Simulation summary

At the r2SCAN level, Be4BC (P4/mmm, No. 123) shows a density of 2.23 g/cm³, an energy relative to the most stable decomposition products of 91 meV/atom, an energy of cohesion of 4.91 eV per atom and a total density of states (TDOS) at E_F of 0.14 per eV per atom. According to r2SCAN, indium triphosphide (R-3m, No. 166) has a density of 4.23 g/cm³, an energy of cohesion of 3.28 eV per atom and a total density of states (TDOS) at E_F of 0.10 per eV per atom.